{"formula": "alpha-Ta2C", "sg": "P-3m1", "xc": "r²SCAN", "average on-site force constant of Ta [N/m]": 305, "average on-site force constant of C [N/m]": 295}
{"formula": "TiCrZnS4", "sg": "Imma, no. 74", "xc": "r²SCAN", "average on-site force constant of Zn [N/m]": 106, "average on-site force constant of Cr [N/m]": 172, "average on-site force constant of Ti [N/m]": 143, "average on-site force constant of S [N/m]": 148}
{"formula": "K2Mg(H2P2O7)2·2H2O", "sg": "P-1, no. 2", "xc": "r²SCAN", "average on-site force constant of K [N/m]": 29, "average on-site force constant of Mg [N/m]": 175, "average on-site force constant of H [N/m]": 219, "average on-site force constant of P [N/m]": 1054, "average on-site force constant of O [N/m]": 416}
{"formula": "RbC4O2N2H3S", "sg": "C2/m, no. 12", "xc": "r²SCAN", "average on-site force constant of Rb [N/m]": 25, "average on-site force constant of C [N/m]": 798, "average on-site force constant of O [N/m]": 397, "average on-site force constant of N [N/m]": 794, "average on-site force constant of H [N/m]": 231, "average on-site force constant of S [N/m]": 201}
{"formula": "Er2O2S", "sg": "P-3m1", "xc": "r²SCAN", "average on-site force constant of Er [N/m]": 231, "average on-site force constant of O [N/m]": 186, "average on-site force constant of S [N/m]": 125}
{"formula": "RbSeH", "sg": "P21/m, no. 11", "xc": "r2SCAN+rVV10", "average on-site force constant of Rb [N/m]": 28, "average on-site force constant of H [N/m]": 112, "average on-site force constant of Se [N/m]": 133}
{"formula": "MgCN2", "sg": "R-3m", "xc": "r²SCAN", "average on-site force constant of Mg [N/m]": 134, "average on-site force constant of C [N/m]": 917, "average on-site force constant of N [N/m]": 527}
{"formula": "Y3Pd2Si3", "sg": "Cmcm", "xc": "r²SCAN", "average on-site force constant of Y [N/m]": 115, "average on-site force constant of Pd [N/m]": 95, "average on-site force constant of Si [N/m]": 121}
{"formula": "CrSiSe3", "sg": "R-3", "xc": "r2SCAN+rVV10", "average on-site force constant of Cr [N/m]": 152, "average on-site force constant of Si [N/m]": 272, "average on-site force constant of Se [N/m]": 140}
{"formula": "SrFe2S4O12", "sg": "P2/m, no. 10", "xc": "r2SCAN+U", "average on-site force constant of Sr [N/m]": 86, "average on-site force constant of Fe [N/m]": 237, "average on-site force constant of S [N/m]": 668, "average on-site force constant of O [N/m]": 273}
{"formula": "CsC4O3SF9", "sg": "P21, no. 4", "xc": "r2SCAN+rVV10", "average on-site force constant of Cs [N/m]": 42, "average on-site force constant of C [N/m]": 774, "average on-site force constant of O [N/m]": 381, "average on-site force constant of S [N/m]": 1241, "average on-site force constant of F [N/m]": 276}
{"formula": "Nb3ZrO6", "sg": "R-3, no. 148", "xc": "r²SCAN", "average on-site force constant of Zr [N/m]": 350, "average on-site force constant of Nb [N/m]": 399, "average on-site force constant of O [N/m]": 203}
{"formula": "FeGa2S4", "sg": "I-42m", "xc": "r²SCAN", "average on-site force constant of Fe [N/m]": 138, "average on-site force constant of Ga [N/m]": 178, "average on-site force constant of S [N/m]": 151}
{"formula": "hexagonal GaMn3", "xc": "r²SCAN", "average on-site force constant of Mn [N/m]": 100, "average on-site force constant of Ga [N/m]": 109}
{"formula": "MnK2F6", "sg": "P63mc, no. 186", "xc": "r2SCAN+U", "average on-site force constant of K [N/m]": 36, "average on-site force constant of Mn [N/m]": 679, "average on-site force constant of F [N/m]": 141}
{"formula": "AlSc2YS6", "sg": "R3, no. 146", "xc": "r²SCAN", "average on-site force constant of Y [N/m]": 140, "average on-site force constant of Sc [N/m]": 133, "average on-site force constant of Al [N/m]": 101, "average on-site force constant of S [N/m]": 117}
{"formula": "Ir3Si", "sg": "I4/mcm, no. 140", "xc": "r²SCAN", "average on-site force constant of Ir [N/m]": 276, "average on-site force constant of Si [N/m]": 171}
{"formula": "InSiSe3", "sg": "P-31m, no. 162", "xc": "r2SCAN+rVV10", "average on-site force constant of In [N/m]": 95, "average on-site force constant of Si [N/m]": 262, "average on-site force constant of Se [N/m]": 123}
{"formula": "C8H22Al2F2N2O8P2", "sg": "P-1, no. 2", "xc": "r2SCAN+rVV10", "average on-site force constant of N [N/m]": 896, "average on-site force constant of H [N/m]": 231, "average on-site force constant of Al [N/m]": 493, "average on-site force constant of C [N/m]": 832, "average on-site force constant of P [N/m]": 1058, "average on-site force constant of O [N/m]": 380}
{"formula": "PbSr4I4", "sg": "C2/m, no. 12", "xc": "r2SCAN+rVV10", "average on-site force constant of Sr [N/m]": 56, "average on-site force constant of Pb [N/m]": 88, "average on-site force constant of I [N/m]": 32}
{"formula": "Ir3Mg3Si8", "sg": "F-43m, no. 216", "xc": "r²SCAN", "average on-site force constant of Mg [N/m]": 58, "average on-site force constant of Ir [N/m]": 287, "average on-site force constant of Si [N/m]": 167}
{"formula": "Ti3B2", "sg": "P4/mbm, no. 127", "xc": "r²SCAN", "average on-site force constant of Ti [N/m]": 178, "average on-site force constant of B [N/m]": 166}
{"formula": "Al2GaScS6", "sg": "C2/c, no. 15", "xc": "r²SCAN", "average on-site force constant of Sc [N/m]": 136, "average on-site force constant of Ga [N/m]": 96, "average on-site force constant of Al [N/m]": 197, "average on-site force constant of S [N/m]": 141}
{"formula": "WMgGdNaO6", "sg": "P21, no. 4", "xc": "r²SCAN", "average on-site force constant of Na [N/m]": 51, "average on-site force constant of Gd [N/m]": 217, "average on-site force constant of Mg [N/m]": 167, "average on-site force constant of W [N/m]": 704, "average on-site force constant of O [N/m]": 225}
{"formula": "MnGeTeO6", "sg": "P-31c", "xc": "r2SCAN+U", "average on-site force constant of Mn [N/m]": 100, "average on-site force constant of Ge [N/m]": 441, "average on-site force constant of Te [N/m]": 775, "average on-site force constant of O [N/m]": 256}
{"formula": "K2FeC4O4", "sg": "Fddd", "xc": "r²SCAN", "average on-site force constant of K [N/m]": 31, "average on-site force constant of Fe [N/m]": 729, "average on-site force constant of C [N/m]": 635, "average on-site force constant of O [N/m]": 473}
{"formula": "YAsS", "sg": "Pnma", "xc": "r²SCAN", "average on-site force constant of Y [N/m]": 125, "average on-site force constant of As [N/m]": 107, "average on-site force constant of S [N/m]": 119}
{"formula": "Ti11Se4", "sg": "C2/m, no. 12", "xc": "r²SCAN", "average on-site force constant of Ti [N/m]": 134, "average on-site force constant of Se [N/m]": 183}
{"formula": "Au3P11", "sg": "Cm", "xc": "r²SCAN", "average on-site force constant of Au [N/m]": 67, "average on-site force constant of P [N/m]": 202}
{"formula": "alpha-SnSe", "sg": "Pnma", "xc": "r2SCAN+rVV10", "average on-site force constant of Sn [N/m]": 72, "average on-site force constant of Se [N/m]": 81}
{"formula": "C8H18BrLiN2O4", "sg": "Fdd2", "xc": "r2SCAN+rVV10", "average on-site force constant of Li [N/m]": 80, "average on-site force constant of C [N/m]": 857, "average on-site force constant of O [N/m]": 425, "average on-site force constant of N [N/m]": 854, "average on-site force constant of H [N/m]": 230, "average on-site force constant of Br [N/m]": 26}
{"formula": "Ba7Zr(BO3)6", "sg": "R-3", "xc": "r²SCAN", "average on-site force constant of Ba [N/m]": 101, "average on-site force constant of Zr [N/m]": 375, "average on-site force constant of B [N/m]": 595, "average on-site force constant of O [N/m]": 281}